DFT results

Within r2SCAN+rVV10, antipolar o-HfO2 (Pbca) with Ti substituted at 6.25% of the cation sites (stress-free, one quasi-random Hf30Ti2O64 cell) is found to have a Q_Bader(Ti), mean of 2.36 e, a Q_Bader(Hf), mean of 2.73 e and a Q_Bader(O), mean of -1.35 e.
Within r2SCAN+rVV10, t-phase Hf0.5Zr0.5O2 (space group P42/nmc) with 6.25 cation% Ti (clamped to the polar phase's (111) plane at -1% biaxial strain, in its own lowest orientation, one quasi-random Hf15Zr15Ti2O64 cell) (remark: the tetragonal cell is distorted, and is tetragonal only on average) is found to have a Q_Bader(Ti), mean of 2.33 e, a Q_Bader(Hf), mean of 2.73 e, a Q_Bader(Zr), mean of 2.70 e and a Q_Bader(O), mean of -1.34 e.
Within r²SCAN, TiAl3 in I4/mmm is found to have a mean net Bader charge per Ti atom of 0.90 e and a mean net Bader charge per Al atom of -0.30 e.
t-phase HfO2 (space group P42/nmc) with 6.25 cation% Ti (clamped to the polar phase's (001) plane at 0% biaxial strain, in its own lowest orientation, one quasi-random Hf30Ti2O64 cell) was studied in r2SCAN+rVV10 (remark: the tetragonal cell is distorted, and is tetragonal only on average), where its Q_Bader(Ti), mean equals 2.35 e, its Q_Bader(Hf), mean equals 2.73 e and its Q_Bader(O), mean equals -1.35 e.
polar orthorhombic (Pca21) ZrO2 with Ti on 6.25% of the cation sites (clamped to the polar phase's (001) plane at 0% biaxial strain, in its own lowest orientation, one quasi-random Zr30Ti2O64 cell) was studied in r2SCAN+rVV10, where its Q_Bader(Ti), mean equals 2.35 e, its Q_Bader(Zr), mean equals 2.69 e and its Q_Bader(O), mean equals -1.33 e.